r2SCAN predicts that a neutral hafnium vacancy (VHf) (next to 6 Hf, 2 Ir and 6 Zn) in Hf-Ir-Zn compound Hf$_4$IrZn$_3$ (Pmmm) (32 atoms per supercell) has an electronic DOS in a window of about ±0.4 eV centered on the Fermi energy of 0.474 states/eV per atom.